| Formula | Symmetry | Case | Functional | Remark | Result |
|---|---|---|---|---|---|
| MoNb6Ru | I4/mmm, No. 139 | - | DFT (r2SCAN) | - | formation energy from the elements -0.17 eV per atom |
| (101) Ca3SrZn2 surface | P4/mmm, No. 123 | 14.3 Å film | DFT (PBEsol) | - | workfunction 3.03 eV |
| (11-20) Au2Ga2LaZn surface | P-3m1, No. 164 | 8.7 Å film | BEEF-vdW | - | workfunction 4.11 eV |
| BaPdAg | P-6m2 | - | DFT (PBEsol) | - | N(E) within ~0.4 eV of E_F 0.374 states/eV per atom |
| AsCo4Ga2Nb4Sb | I-4, No. 82 | - | GAM | doubtful: it includes the strain energy of another functional's geometry | formation energy from the elements -0.01 eV per atom |
| Ca2GeSe4Sn | P2/m, No. 10 | neutral missing Sn atom, 32-atom cell, from the pure elements | r2SCAN+SOC | doubtful: it includes the strain energy of another functional's geometry | formation energy E_f 1.06 eV |
| RhCu2In | I-4m2 | (100) surface, 5.8 Å film | DFT (PBEsol) | - | workfunction 4.56 eV |
| S2Se2TaW | P3m1, No. 156 | neutral antisite Se on the W sublattice, 24-atom cell, from the pure elements | PET-OMAD-S (machine-learned potential) | doubtful: it includes the strain energy of another functional's geometry | formation energy E_f 4.60 eV |
| AlCa6Zn | C2/m, No. 12 | - | DFT-LDA | - | N(E) within ~0.4 eV of E_F 0.907 states/eV per atom |
| GaPt6Ti | P4/mmm, No. 123 | neutral antisite Ga on the Pt sublattice (next to 2 Ga, 8 Pt and 2 Ti), 32-atom cell | DFT (r2SCAN) | - | N(E) within ~0.4 eV of E_F 0.340 states/eV per atom |
| Ba4Cu8Te3Se5 | Pm | - | DFT (PBEsol) | - | mean interatomic distance between tellurium and its 4 nearest neighbouring atoms 2.615 angstrom; mean interatomic distance between selenium and its 4 nearest neighbouring atoms 2.501 angstrom |
| Cs2Cu3HfF12 | R-3m | neutral Cs interstitial, 36-atom cell | DFT (r2SCAN) | not the ground state | net spin magnetic moment per cell 5 μB; highest spin magnetic moment among all atomic sites 0.714 μB |
| Zr2Ge | - | (100) film, about 8 Å thick | hybrid DFT (HSE06) | - | computed E_g 0.00 eV |
| IrNi4 | - | slab cut parallel to the (100) plane, about 8 Å thick ({310} on the underlying cubic axes), with Cu for the outermost Ni | hybrid DFT (HSE06) | doubtful | workfunction 4.48 eV |
| (100) CaMgPd surface | Pnma, No. 62 | 14.5 Å film | hybrid DFT (HSE06) | - | computed E_g 0.00 eV |
| chalcopyrite silver aluminum diselenide | - | Ti atom occupying an Al lattice site, 1 in 10 | DD-r2SCANH | - | computed HOMO-LUMO energy gap ΔE_HL 2.371 eV; net spin magnetic moment per cell 1 μB; highest spin magnetic moment among all atomic sites 0.922 μB |
| Ge5N8Si | Pm, No. 6 | neutral antisite Si on the Ge sublattice (site 2 of 5), 28-atom cell | hybrid DFT (HSE06) | - | computed largest energy gap near the Fermi level 4.147 eV; computed HOMO-LUMO energy gap ΔE_HL 4.147 eV |
| (100) orthorhombic AISe surface | - | 7.3 Å film | HISS | - | VBM depth below vacuum 6.56 eV |
| Ca2Ga2O5 | Ima2, No. 46 | Cd atom occupying a Ga lattice site (4-fold site), 12.5% Cd | PBE0-1/3 | doubtful: the run may have ended in a false, metastable or unconverged electronic or spin state | computed largest energy gap near the Fermi level 3.935 eV; computed HOMO-LUMO energy gap ΔE_HL 0.000 eV |
| Mg5Sn2 | Ibam | - | DFT (PBEsol) | - | computed E_g 0.00 eV |
| Ag12CdMg10Pb | C2/m, No. 12 | - | PET-OMat-S (machine-learned potential) | - | polycrystalline shear modulus in the Voigt-Reuss-Hill approximation 21.09 GPa; Hill Young's modulus E_H 56.65 GPa; highest zone-center phonon frequency of the computed cell 243.0 cm⁻¹; mixing enthalpy with respect to Immm Mg5Ag6Pb and Immm Mg5Ag6Cd 0.392 meV/atom; Hill-averaged Poisson ratio 0.343; polycrystalline longitudinal sound velocity 3.620 km/s |
| TiVO4 | C2221 | (110) surface, 9.2 Å film | HSEsol | doubtful: the cells may differ in a second way, such as a distortion that only some of them made, so their differences needn't come from the stated change | VBM depth below vacuum 5.98 eV |
| Cd2O5Zn3 | Imm2, No. 44 | Ga atom occupying a Cd lattice site, 1 in 6 | MACE-MPA-0 (machine-learned potential) | - | ΔE_sub -1.70 eV |
| CHfSZr | P-3m1, No. 164 | Br atom occupying a S lattice site, 1 in 8 | hybrid DFT (HSE06) | - | N(E) within ~0.4 eV of E_F 0.213 states/eV per atom |
| Sc6C2Bi3 | I4/mmm | (101) surface, 13.0 Å film | DFT (r2SCAN) | - | workfunction 3.20 eV |
| ScRuGa | P-62m | neutral Sc-on-Ru antisite, 27-atom cell | DFT (r2SCAN) | - | N(E) within ~0.4 eV of E_F 0.539 states/eV per atom |
| Nb4O12Sr3 | Im-3, No. 204 | Hf atom occupying a Nb lattice site, 1 in 8 | hybrid DFT (HSE06) | - | N(E) within ~0.4 eV of E_F 0.140 states/eV per atom |
| K2NbO6Sn | Fm-3m, No. 225 | neutral antisite Nb on the Sn sublattice, 40-atom cell, from the pure elements | DFT (PBEsol) | - | formation energy E_f -5.99 eV |
| (010) GePtTe surface | Pca21, No. 29 | 12.6 Å film | TPSS | - | workfunction 4.93 eV |
| Fe2Co3Ni2 | - | (100) film, about 8 Å thick (on the ordered crystal's own axes), with Mn for the outermost Fe | hybrid DFT (HSE06) | - | workfunction 3.73 eV |
| Fe3Ge | Pm-3m | Zn substituting for Ge, 1 in 8 | DFT (PBEsol) | - | N(E) within ~0.4 eV of E_F 0.799 states/eV per atom; spin polarisation in the vicinity of the Fermi level -47.99 %; net spin magnetic moment per cell 51.6 μB; highest spin magnetic moment among all atomic sites 2.235 μB |
| BaPdZnAl | R3m | - | DFT (r2SCAN) | - | N(E) within ~0.4 eV of E_F 0.661 states/eV per atom |